1. Ni9Cd2B9 (Cmcm, No. 63): DFT (r2SCAN) formation energy -0.20 eV per atom
2. CuSe (F-43m, No. 216): DFT (r2SCAN) formation energy -0.19 eV per atom; vs experiment: CuSe (α, P63/mmc): formation enthalpy -39.5 kJ/mol, or -0.205 eV/atom (298.15 K, direct synthesis calorimetry)
3. Ca2P2Se6 (P2_1/c, No. 14): r2SCAN+rVV10 formation energy -1.02 eV per atom
4. La2S3 (Pnma, No. 62): DFT (r2SCAN) formation energy -2.52 eV per atom; vs experiment: formation enthalpy -1287 kJ/mol (orthorhombic)
5. Mg2GaSbO6 (R3, No. 146): r2SCAN+rVV10 formation energy -2.35 eV per atom
6. Ba2TaSbO6 (Fm-3m): DFT (r2SCAN) formation energy -2.73 eV per atom
7. La7Ni9 (Pm-3m, No. 221): DFT (r2SCAN) formation energy -0.11 eV per atom
8. Al2H3F3 (P1): DFT (r2SCAN) formation energy -1.93 eV per atom
9. ThCo2GaGe (I4mm, No. 107): DFT (r2SCAN) formation energy -0.48 eV per atom
10. CsNaPd4P4 (Pmc2_1, No. 26): DFT (r2SCAN) formation energy -0.54 eV per atom
11. Ag2HgI4 (I-4): r2SCAN+rVV10 formation energy -0.29 eV per atom
12. Dy5Pd2Pt (Cmcm, No. 63): DFT (r2SCAN) formation energy -0.85 eV per atom
13. TmIn3 (Pm-3m, No. 221): DFT (r2SCAN) formation energy -0.48 eV per atom
14. NdNi2Sb2 (Pnma, No. 62), non-spin-polarized: DFT (r2SCAN) formation energy -0.68 eV per atom
15. MgAl2O4 spinel (Fd-3m): r2SCAN+rVV10 formation energy -3.31 eV per atom; vs experiment: formation enthalpy -2310.4 kJ/mol, or -3.4208 eV/atom (spinel, 298 K)
16. Ni9Zn2B8 (C2/m): DFT (r2SCAN) formation energy -0.24 eV per atom
17. LaThTc3Os (C2/m, No. 12): DFT (PBE) formation energy -0.07 eV per atom
18. AuScSe2 (P6_3/mmc, No. 194): r2SCAN+rVV10 formation energy -1.15 eV per atom
19. CaPr2Ni2 (P4/mbm, No. 127): DFT (r2SCAN) formation energy -0.12 eV per atom
20. TiW2B4 (Immm, No. 71): DFT (r2SCAN) formation energy -0.69 eV per atom
21. Ba2AlTaO6 (Fm-3m): DFT (r2SCAN) formation energy -3.30 eV per atom
22. AuZr6N4 (I4/mmm, No. 139): DFT (r2SCAN) formation energy -1.55 eV per atom
23. LiSbTeO6 (R3): optB86b-vdW formation energy -1.39 eV per atom
24. NbGeSb (I4/mmm, No. 139): DFT (PBE) formation energy -0.18 eV per atom